Ba3SrSi8 [Cmmm] | GGA-PBEsol | average DOS within approximately ±0.4 eV of the Fermi level: 0.516 states/eV per atom
NbWTi2O8 [Pm], -1.5% biaxial strain in the (001) plane, other dimensions held | DFT-LDA | average DOS within approximately ±0.4 eV of the Fermi level: 0.392 states/eV per atom | total energy per atom referenced to zero strain: 8.651 meV atom⁻¹ | mean in-plane stress (negative in compression): -8.846 GPa
Nb2WMoS8 [Pmm2], -2% biaxial strain in the (010) plane | optB88-vdW | average DOS within approximately ±0.4 eV of the Fermi level: 0.447 states/eV per atom
CsCl-type MnNi, +2.4% biaxial strain in the (110) plane | GGA-PBE (remark: not the ground state) | average DOS within approximately ±0.4 eV of the Fermi level: 0.853 states/eV per atom | largest local magnetic moment (spin contribution): 3.379 Bohr magnetons | total energy per atom referenced to zero strain: 10.09 meV atom⁻¹ | mean in-plane stress (negative in compression): 5.528 GPa
Co3In2Te2 [R-3m], no spin | GGA-PBEsol | average DOS within approximately ±0.4 eV of the Fermi level: 1.026 states/eV per atom | ΔE vs. the FM-initialized calculation: 11.49 meV per Co atom
Fe2CoNi3B6 [Amm2], -2.25% biaxial strain in the (010) plane, other dimensions held | GGA-PBEsol | average DOS within approximately ±0.4 eV of the Fermi level: 0.486 states/eV per atom | spin polarization P close to the Fermi level: -12.34 % | largest local magnetic moment (spin contribution): 0.855 Bohr magnetons | total energy per atom referenced to zero strain: 18.20 meV atom⁻¹ | mean in-plane stress (negative in compression): -17.28 GPa
Hf2ZrNbO8 [Pmm2], +1.5% uniaxial strain along [100], other dimensions held | DFT-LDA (remark: doubtful) | average DOS within approximately ±0.4 eV of the Fermi level: 0.256 states/eV per atom
ZnSnSe2 [P4mm] | rev-vdW-DF2 | average DOS within approximately ±0.4 eV of the Fermi level: 0.288 states/eV per atom
Sr3TiMoO7 [I4mm], +1.6% uniaxial strain along [100] | GGA-PBEsol | average DOS within approximately ±0.4 eV of the Fermi level: 0.230 states/eV per atom | total energy per atom referenced to zero strain: 2.663 meV atom⁻¹ | tension-positive uniaxial stress: 4.237 GPa
Ba2CoS2Br2 [I4/mmm], no spin | revPBE (remark: doubtful) | average DOS within approximately ±0.4 eV of the Fermi level: 0.856 states/eV per atom
PtPd2Ni5Si8 [Pm], -3% biaxial strain in the (100) plane | r2SCAN+rVV10 | average DOS within approximately ±0.4 eV of the Fermi level: 0.257 states/eV per atom
WMoAl10 [P312], -1% uniaxial strain along [1-100] | DFT-LDA | average DOS within approximately ±0.4 eV of the Fermi level: 0.194 states/eV per atom